First-principles data

| crystal | symmetry | method | result |
|---|---|---|---|
| MgAg2SiTe4 | I-4 | DFT-HSE06 | formation energy -0.39 eV/atom |
| Si5GeSn4 | I-4m2 | DFT-r2SCAN | lowest optical phonon at the zone centre (negative if imaginary) 59.40 cm⁻¹ |